First-principles data

Calculations on AlMe2Cl adsorbed on GaN(10-10), with one NH2 on each top Ga and one H on each top N (coverage 1.01 per nm², intact) with RPBE-D3//r2SCAN+rVV10 (remark: not checked against measurements) yield an adsorption energy relative to half a free dimethylaluminum chloride molecule, [AlMe2Cl]2 of -1.22 eV.
With rev-vdW-DF2//r2SCAN+rVV10, we obtain for AlMe3 adsorbed on α-quartz SiO2(0001) with 9.7 F per nm² (coverage 0.70 per nm², intact) (remark: not checked against measurements; at best metastable, as a reacted form is lower in r2SCAN+rVV10) an energy of adsorption from one-half of an isolated hexamethyldialuminum molecule of 0.08 eV.